Computed values

PBEsol predicts that LiMgH3 (R3c) (remark: without LO-TO splitting) has an ω_max(Γ) of 1374 cm-1.